Compound  Symmetry  System  Functional  Remark  Result
α-quartz GeO2  -  platinum-for-germanium substitution  r2SCAN  this charge state isn't settled  net atomic charge of Pt from Bader analysis, defect charge state +2 1.43 e; net atomic charge of Pt from Bader analysis, defect charge state +1 1.70 e
ZnTe  -  platinum interstitial  r²SCAN+rVV10  -  net atomic charge of Pt from Bader analysis, defect charge state +1 -0.55 e; net atomic charge of Pt from Bader analysis, defect charge state 0 -0.61 e; net atomic charge of Pt from Bader analysis, defect charge state -1 -0.80 e; net atomic charge of Pt from Bader analysis, defect charge state -2 -0.92 e
cubic BAs  #216  platinum interstitial  r2SCAN  -  net atomic charge of Pt from Bader analysis, defect charge state +2 -0.56 e; net atomic charge of Pt from Bader analysis, defect charge state +1 -0.53 e; net atomic charge of Pt from Bader analysis, defect charge state 0 -0.59 e